{"compound": "zircon-type lutetium orthovanadate", "system": "tungsten substitutional on lutetium, x_W = 25%", "method": "rev-vdW-DF2+U", "total spin magnetic moment of the cell [μB]": 2.999, "highest spin magnetic moment among all atomic sites [μB]": 1.825}
{"compound": "Nb3Al2C", "space_group": "P4132", "system": "chromium substitutional on niobium, x_Cr = 4.17%", "method": "DFT (r2SCAN)", "remark": "doubtful: the moment doesn't fit the electron count, so bands are partly filled on this k-mesh", "total spin magnetic moment of the cell [μB]": 2.4, "highest spin magnetic moment among all atomic sites [μB]": 2.337}
{"compound": "W3MoS4Te4", "system": "iodine substitutional on sulfur (site 2 of 2) in a sheet, sublattice concentration 1/12", "method": "r2SCAN+D3(BJ)", "total spin magnetic moment of the cell [μB]": 1, "highest spin magnetic moment among all atomic sites [μB]": 0.269}
{"compound": "ilmenite zinc metastannate", "system": "scandium substitutional on tin, x_Sc = 25%", "method": "mTASK", "total spin magnetic moment of the cell [μB]": 1.001, "highest spin magnetic moment among all atomic sites [μB]": 0.116}
{"compound": "Mg3HgTe4", "space_group": "P-43m", "system": "gallium substitutional on mercury, sublattice concentration 1/4", "method": "DFT-PBEsol", "remark": "doubtful", "total spin magnetic moment of the cell [μB]": 0.481, "highest spin magnetic moment among all atomic sites [μB]": 0.098}
{"compound": "CaScAuTe3", "space_group": "P21/m", "system": "manganese substitutional on scandium, sublattice concentration 1/4", "method": "DFT (r2SCAN)", "remark": "doubtful: the moment doesn't fit the electron count, so bands are partly filled on this k-mesh", "total spin magnetic moment of the cell [μB]": 4.667, "highest spin magnetic moment among all atomic sites [μB]": 4.476}
{"compound": "Fr2NaFeCl6", "space_group": "Fm-3m", "system": "titanium substitutional on iron, sublattice concentration 1/4", "method": "MS1", "remark": "doubtful: the moment doesn't fit the electron count, so bands are partly filled on this k-mesh", "total spin magnetic moment of the cell [μB]": 14.31, "highest spin magnetic moment among all atomic sites [μB]": 3.959}
{"compound": "Cu2Ti3O8", "space_group": "C2/m", "system": "antimony substitutional on titanium (site 1 of 2), sublattice concentration 1/6", "method": "WC", "remark": "not the ground state", "total spin magnetic moment of the cell [μB]": 3, "highest spin magnetic moment among all atomic sites [μB]": 0.467}